At the HISS level, La$_{6}$N$_{4}$TeS (space group #12) shows a V/N of 21.6 A^3/atom.